We ran ωB97M-V with measured sublimation enthalpies on the reaction WBr₅(g) + 5/2 CH₃CH(CH₃)OH(g) → W(s) + 5/2 CH₃C(CH₃)O(g) + 5 HBr(g), per W atom deposited (remark: this method missed its lab check) and found that its reaction enthalpy at 298 K is 1.33 eV.
When the acac-release step BHOC(CH₃)(CHC(CH₃)(O))* ⟶ acac* + BH* at the Ir(100) surface (acac: acetylacetonate) is calculated with harmonic transition-state theory on optB88-vdW//rev-vdW-DF2 (remark: the same calculation in rev-vdW-DF2 missed its lab check on barriers), the log10 of the forward rate constant in s⁻¹ (200 °C) is 5.1, the log10 of the forward rate constant in s⁻¹ (300 °C) is 6.5, the log10 of the forward rate constant in s⁻¹ (400 °C) is 7.4 and the log10 of the backward rate constant in s⁻¹ (300 °C, per site at unit coverages) is 3.6.
We ran optB88-vdW on rev-vdW-DF2 geometries on an ordered monolayer of the phosphonic acid C18H39O3P (R-PO(OH)2 → RPO3H* + H*, R = octadecyl, H* on a surface anion) on bare tetragonal SrTiO3(001), SrO-ended (2.2 molecules/nm², 2 per cell) (remark: this kind of calculation missed its lab check; such changes were mostly too negative; protons moved, so the layer isn't quite the equation's product; includes a rearrangement of the surface) and found that its change in work function on coating (the step in the vacuum level, with no band bending) is 1.96 eV.
We ran ωB97X-D3(BJ) on the AlH(CH₂)(CH₃) + HBr abstraction channel of the gas-phase Br + AlH(CH₃)₂ reaction and found that its C-H distance (reacting bond in the first reactant) is 1.11 Å, its C-H Mayer bond order (reacting bond in the first reactant) is 0.93, its Hirshfeld charge on the Al in the first reactant is 0.55 e and its Hirshfeld charge on the C at the reaction site in the first reactant is -0.32 e.
We ran r2SCAN meta-GGA on the P-Ge pair (P_{Si}–Ge_{Si}) in beta-Si₃N₄ (overall spin moment 0 μB when the defect charge is +1, 1 μB when it is 0) (remark: one charge is never the lowest (negative U); such barriers missed their lab check, and real ones can be far lower) and found that its Marcus capture barrier (electron capture at charge +1) is 0.00 eV, its classical capture barrier from the configuration-coordinate curves (hole capture at charge 0) is 1.18 eV and its Marcus capture barrier (hole capture at charge 0) is 1.41 eV.
We ran LAK on r2SCAN geometries on an O atom (bonded to 1 Ga and 2 Zn; to 1 Ga and 3 Zn without the defect; 3.06 Å from the defect) at an O vacancy with one H 2.8 Å away (charge -1; as H on metal; the missing O was bonded to 1 Ga and 2 Zn; the metals nearest to the vacant site are Zn at 1.5 Å, Ga at 1.6 Å, Zn at 1.9 Å, Zn at 3.2 Å and Zn at 3.5 Å) in amorphous GaZnO_x (Ga/Zn = 1/5) (remark: such values missed their lab check; a learned potential made the glass; metals trap two of the electrons, and in HSE06 such forms are almost never as stable as charge +1) and found that its quadrupole coupling C_Q of ¹⁷O is 4.82 MHz.
When an O atom (bonded to 1 In and 2 Ga at 1.83 to 2.24 Å) (the lower in coupling of 2 such) in amorphous InGaO_x (In/Ga = 1/1) (non-defective cell, melt-quench realization 7) is calculated with HSE06 on r2SCAN geometries (remark: such values missed their lab check; a learned potential made the glass), the quadrupole coupling C_Q of ¹⁷O is 3.86 MHz.
When Cr on Al's site in Al2SbAs (space group P-4m2) (an ordered alloy) is calculated with r2SCAN+rVV10 with HSE06 band edges (remark: such peaks were too low in GaN; this method missed its lab check on levels), the emission peak if radiative (hole capture at charge -1) is 0.85 eV.